Simulation summary

tetragonal SnAu2Mg3 [#123], (101)-oriented surface, Au termination above Mg | r²SCAN | tensile surface stress averaged over directions: 1.1 N/m
tetragonal InPd2Dy2 [#127], (100)-oriented surface, a half-occupied layer of In termination above Pd | r²SCAN | tensile surface stress averaged over directions: 0.6 N/m
orthorhombic CdHg2TeSe2 [#36], (110)-oriented surface, HgTeSe termination above Cd | r2SCAN+rVV10 | tensile surface stress averaged over directions: 0.5 N/m
triclinic NiCuF5 [#2], (001)-oriented surface, a half-occupied layer of NiF termination above F | r²SCAN | tensile surface stress averaged over directions: 0.6 N/m